Ga4AlN2AsP2 (space group Pm) was studied in HSE06 hybrid DFT (remark: doubtful: it includes the strain energy of another functional's geometry), where its energy of mixing from Ga4AlN2P3 and Ga4AlN2As3 in the R3m structure equals 5.034 meV/atom. Ga8Al2N4As3P3 (space group Pm) was studied in mBEEF (remark: doubtful: it includes the strain energy of another functional's geometry), where its energy of mixing from Ga4AlN2P3 and Ga4AlN2As3 in the R3m structure equals 3.903 meV/atom.